Calculated properties

* La4PbSnNF (Pmn2_1): r2SCAN ΔE_f -1.57 eV/atom
* NaLa10Ni2Ru8Si8O (Amm2): r2SCAN ΔE_f -0.87 eV/atom
* Ti4N5 (I4/m): r2SCAN bulk modulus K 237 GPa
* Tc2Fe (I4/mmm): OFR2 (remark: the magnetic order is undecided) magnetization M 1.04 Bohr magnetons per atom
* GeNF (P-3m1): vdW-DF-cx theoretical direct gap E_g^dir 3.14 eV
* Fe17Pt2 (I4/mmm): r2SCAN (remark: the magnetic order is undecided) maximum magnetic moment on an individual atom 3.12 μB, magnetic polarization J 0.00 T, absolute spin polarisation at the Fermi level 0.00 %, energetic preference for ferromagnetism over the lowest-lying alternative ordering -1 meV per magnetic atom
* (111) PaNi surface (Cmcm), spin polarisation off: r2SCAN electron work function 3.74 eV
* Ra2Ba2O(O2)3 (P2/m): r2SCAN+rVV10 bulk modulus K 75 GPa
* TaMnGa2Al4 (P4/mmm): r2SCAN bulk modulus K 122 GPa
* LuP2O2N3 (Pnma): HSE06 theoretical E_g 4.88 eV
* (01-11) RbNa2In(PO4)2 surface (P-3): band alignment in G0W0 (on r2SCAN's bands) (remark: about 1.2 eV more on a face of like energy; a learned potential puts a cut that couldn't be used 0.08 J/m² lower) IP (G0W0, most stable surface) 7.65 eV, depth of the G0W0 conduction band minimum below the vacuum level at the most stable surface 0.37 eV
* AgCu2VTe4 (P-42m), (100) surface: r2SCAN γ_surf 0.39 J m⁻²
* NaNi34Zn23GaGe5 (Cmmm): r2SCAN ΔE_f -0.22 eV/atom
* MgGa2GeO6 (R3), point defect F_O: a hydrogen-like model (on r2SCAN's band mass) (remark: a hydrogen-like estimate) HSE06 dopant donor ionization energy E_C − E_D 0.03 eV, min(E_T − E_V, E_C − E_T) for the deepest defect level in HSE06 0.03 eV
* SbAs3 (Cm), (100) surface: r2SCAN+rVV10 γ_surf 0.25 J m⁻²
* Mg3In2Si3O12 (Pnma): r2SCAN theoretical E_g 4.36 eV
* CdInAsTe (R3m): HSE06 theoretical direct gap E_g^dir 0.38 eV, theoretical E_g^SOC 0.14 eV
* Ra4BaO5 (R-3m): HSE06 theoretical E_g 3.57 eV
* Ba6Mo5O20(AsO4) (P-1), (001) slab, on: anion: r2SCAN adsorption energy of atomic hydrogen on a surface anion -2.69 eV
* Ca2MnCr2VO8 (Pc): r2SCAN+U ΔE_f -2.66 eV/atom
* TcGe2 (C2/m): r2SCAN bulk modulus K 153 GPa
* Mg3Zn8AlTe12 (P1): HSEsol ΔE_f -0.63 eV/atom
* Hf3TaMo4C8 (P2/m): r2SCAN volumetric mass density 11.23 g/cm³, energy relative to competing phases 38 meV per atom, crystal binding energy relative to isolated atoms 7.46 eV/atom, DOS at E_F 0.18 per eV per atom
* In5Se7 (R-3): r2SCAN+rVV10 bulk modulus K 41 GPa